| crystal | space group | method | cell volume per atom [Å3/atom] |
|---|---|---|---|
| monoclinic Br6 Cs3 In2 Na1 | C2/m | r2SCAN+rVV10 | 38.8 |
| monoclinic Ba1 Cs2 F12 V3 | C2/m | r2SCAN+U | 16.9 |
| rhombohedral Ag6 Cl12 Re1 | R-3 | r2SCAN+rVV10 | 22.9 |
| orthorhombic Ag1 As1 Sr2 | Amm2 | r2SCAN+rVV10 | 29.0 |